Calculations on In₃LiO₂ (R3̄m) with SevenNet-l3i5 (machine-learned potential) (remark: doubtful: it relaxed to a cell whose proportions differ from the given one's by over 8%) yield a formation energy of -0.7 eV per atom. With MACE-MPA-0 (machine-learned potential), we obtain for N₂RuTa (P6̄) a formation energy of -0.4 eV per atom. Calculations on ordered PtNi₃Ge₀.₅Si₃.₅ (Pm) with LDA (remark: doubtful: it includes the strain energy of another functional's geometry) yield a formation energy of -0.6 eV per atom. With r²SCAN+D3(BJ), we obtain for Ga5SbSe2Te7 (P3m1) a formation energy of -0.2 eV per atom. With r2SCAN, we obtain for Ge₂Si₃Sn (P3m1) (remark: doubtful: it includes the strain energy of another functional's geometry) a formation energy of 0.1 eV per atom. Calculations on KNaGa2O4 (P-1) with SevenNet-0 (machine-learned potential) yield a formation energy of -1.8 eV per atom. With LDA, we obtain for ordered Sn₀.₂₅Ge₀.₅Si₀.₂₅ (Cm) (50% unlike-species pairs, Cm ordering) a formation energy of 0.1 eV per atom. With LDA, we obtain for Cs6OI4 (R-3c) (remark: doubtful: it includes the strain energy of another functional's geometry) a formation energy of -1.9 eV per atom. With rVV10, we obtain for Zr2SnMoTe8 (P2/m) (remark: not the ground state) a formation energy of -0.4 eV per atom. Calculations on AsBrCdHg (R3m) with PET-OMAD-S (machine-learned potential) yield a formation energy of -0.2 eV per atom. With PBE+rVV10L, we obtain for O₂SnZn (P2₁/m) (remark: doubtful: it includes the strain energy of another functional's geometry) a formation energy of -1.3 eV per atom. With PBE, we obtain for Ge₄HoSi₂V₆ (P6/mmm) a formation energy of -0.4 eV per atom. Calculations on AgBr₆CsPb₂ (P4/mmm) with PET-OMAD-S (machine-learned potential) yield a formation energy of -0.8 eV per atom. Calculations on CoNi₂Pt (R3̄m) with r²SCAN+rVV10 (remark: doubtful: it includes the strain energy of another functional's geometry) yield a formation energy of 0.0 eV per atom. Calculations on COTl₂ (P3m1) with PBEsol yield a formation energy of 0.5 eV per atom. Calculations on MnO₄W (Cmmm) with PBE yield a formation energy of -1.9 eV per atom. When MnO4W (huebnerite, P2/c) is measured, the formation enthalpy is -312 kcal/mol, or -2.255 eV/atom (298 K). Calculations on SiGe5C2 (P3m1) with LDA yield a formation energy of 1.0 eV per atom. Calculations on ordered Sr₀.₅Ca₀.₅Zr₀.₅Ti₀.₅O₃ (P4/n) with PBE yield a formation energy of -3.2 eV per atom. Calculations on H₆LiPbTi (P4₂/mmc) with vdW-DF-cx (remark: doubtful: it includes the strain energy of another functional's geometry) yield a formation energy of 0.2 eV per atom. With SevenNet-l3i5 (machine-learned potential), we obtain for Cd₃HgPd₃Sn (Pm) a formation energy of -0.3 eV per atom. With PBEsol, we obtain for Mg2PtZn (P4/mmm) a formation energy of -0.5 eV per atom. With PBE+D3(BJ), we obtain for CuO₂Sn (Pm) a formation energy of -0.9 eV per atom. Calculations on Pb₂Te₅V₂ (P3̄m1) with LDA (remark: doubtful: it includes the strain energy of another functional's geometry) yield a formation energy of -0.1 eV per atom. Calculations on SnTe (R-3m) with LDA (remark: doubtful: it includes the strain energy of another functional's geometry) yield a formation energy of -0.2 eV per atom. In the lab, SnTe (Fm-3m) shows a formation enthalpy of -59.4 kJ/mol. With PBEsol, we obtain for AlNbO₆Pb₂ (P4/mmm) a formation energy of -2.2 eV per atom. Calculations on MoWSe4 (P-3m1) with PET-OMat-S (machine-learned potential) (remark: doubtful: it includes the strain energy of another functional's geometry) yield a formation energy of -0.6 eV per atom. Calculations on ThPtSn (F-43m) with PBEsol yield a formation energy of -1.1 eV per atom. Calculations on AgCrZrSe4 (P2/m) with PBE yield a formation energy of -0.8 eV per atom. Calculations on Pb2SnTiO6 (Amm2) with SevenNet-0 (machine-learned potential) yield a formation energy of -1.9 eV per atom. With LDA, we obtain for AlBiO₆Sc₂ (R3) a formation energy of -3.2 eV per atom. Calculations on ordered Cd₀.₅Zn₀.₅Se (P4̄m2) with PET-OMat-S (machine-learned potential) yield a formation energy of -0.7 eV per atom. With PET-MAD-S 1.6 (machine-learned potential), we obtain for ordered YAl₀.₅In₀.₅N₂ (I4̄m2) a formation energy of -1.2 eV per atom.